{"formula": "Na3RhF6", "sg": "P2_1/c, monoclinic", "xc": "r²SCAN", "principal EFG component Vzz at the Rh site [×10²¹ V/m²]": -0.97, "EFG asymmetry parameter η at the Rh site": 0.58}